| crystal | symmetry | theory | volume [A^3/atom] |
|---|---|---|---|
| ZrSn<sub>4</sub>S<sub>4</sub>Se<sub>6</sub> | P3m1, #156 | LDA | 23 |
| NbRu3O8 | C2/m | PBEsol | 11 |